compound & functional & remark & result \\
\hline
homogeneous gas-phase protolytic reaction between NbCl5 and CH3SH producing Nb(CH3S)Cl4 and HCl & transition-state theory with Eckart tunneling on PW6B95-D3(BJ)//ωB97X-D3(BJ) & the same calculation in ωB97M-V missed its lab check on rates & log10(k_∞/cm³ molecule⁻¹ s⁻¹) at 100 °C -16.3; log10(k_∞/cm³ molecule⁻¹ s⁻¹) at 200 °C -15.9; log10(k_∞/cm³ molecule⁻¹ s⁻¹) at 300 °C -15.6; log10(k_∞/cm³ molecule⁻¹ s⁻¹) at 400 °C -15.3 \\
gas-phase silyl group transfer between WBr5 and SiHCl3 producing W(SiCl3)Br4 and HBr & transition-state theory with Eckart tunneling on ωB97M-V//ωB97X-D3(BJ) & not checked against measurements; strong spin-orbit coupling is left out & log10(k_∞/cm³ molecule⁻¹ s⁻¹) at 100 °C -33.5; log10(k_∞/cm³ molecule⁻¹ s⁻¹) at 200 °C -29.7; log10(k_∞/cm³ molecule⁻¹ s⁻¹) at 300 °C -27.2; log10(k_∞/cm³ molecule⁻¹ s⁻¹) at 400 °C -25.4 \\
the gas-phase insertion WF6 + GeH2 → W(GeH2F)F5 & transition-state theory with Eckart tunneling on r2SCAN-D4//ωB97X-D3(BJ) (ωB97X-V for some structures) & the same calculation in ωB97M-V missed its lab check on rates; may be far slower at low pressure & log10(k_∞/cm³ molecule⁻¹ s⁻¹) at 100 °C -13.7; log10(k_∞/cm³ molecule⁻¹ s⁻¹) at 200 °C -13.4; log10(k_∞/cm³ molecule⁻¹ s⁻¹) at 300 °C -13.3; log10(k_∞/cm³ molecule⁻¹ s⁻¹) at 400 °C -13.1 \\
oxidative addition Mo(CH2CHCHCH2)2(g) + Si2H6(g) → Mo(CH2CHCHCH2)2(SiH3)2(g) & transition-state theory with Eckart tunneling on PBE0-D3(BJ)//ωB97X-D3(BJ) & the same calculation in ωB97M-V missed its lab check on rates; needs a change of spin, so may be far slower; may be far slower at low pressure; a path in another spin may be far faster & decadic logarithm of the infinite-pressure rate coefficient in cm³ s⁻¹ molecule⁻¹ for the triplet route at 100 °C -17.7; decadic logarithm of the infinite-pressure rate coefficient in cm³ s⁻¹ molecule⁻¹ for the triplet route at 200 °C -17.1; decadic logarithm of the infinite-pressure rate coefficient in cm³ s⁻¹ molecule⁻¹ for the triplet route at 300 °C -16.7; decadic logarithm of the infinite-pressure rate coefficient in cm³ s⁻¹ molecule⁻¹ for the triplet route at 400 °C -16.4 \\